Calculated properties

Compound & System & Method & Remark & Result \\
\hline
Mn-substituted m-phase Hf$_{0.5}$Zr$_{0.5}$O$_{2}$ (P21/c) with a Mn cation fraction of 9.38% and a compensating O-vacancy fraction of 4.69% & stress-free, one quasi-random Zr15Hf14Mn3O61 cell & r2SCAN+rVV10 & - & effective coordination number of Mn 5.7; mean bond length of Mn 2.160 Å; effective coordination number of Hf 6.5; mean bond length of Hf 2.113 Å; effective coordination number of Zr 6.5; mean bond length of Zr 2.134 Å \\
manganese-doped tetragonal ZrO$_{2}$ (space group P42/nmc) with Mn on 9.38% of its cation sites and compensating vacancies on 4.69% of its O sites & stress-free, one quasi-random Zr29Mn3O61 cell & r2SCAN+rVV10 & an electronic state is unsure & effective coordination number of Mn 5.6; mean bond length of Mn 2.173 Å; effective coordination number of Zr 6.7; mean bond length of Zr 2.153 Å; effective coordination number of O 3.5; mean bond length of O 2.155 Å \\
manganese-doped tetragonal HfO$_{2}$ (space group P42/nmc) with Mn on 9.38% of its cation sites and compensating vacancies on 4.69% of its O sites & stress-free, one quasi-random Hf29Mn3O61 cell & r2SCAN+rVV10 & the tetragonal cell is distorted, and is tetragonal only on average & effective coordination number of Mn 5.6; mean bond length of Mn 2.176 Å; effective coordination number of Hf 6.8; mean bond length of Hf 2.137 Å; effective coordination number of O 3.6; mean bond length of O 2.142 Å \\
antipolar o-ZrO$_{2}$ (Pbca) with 3.12% Mn cation substitution compensated by 1.56% vacancies on the O sublattice & stress-free, one quasi-random Zr31MnO63 cell & r2SCAN+rVV10 & - & effective coordination number of Mn 5.9; mean bond length of Mn 2.186 Å; effective coordination number of Zr 6.7; mean bond length of Zr 2.146 Å; effective coordination number of O 3.4; mean bond length of O 2.145 Å \\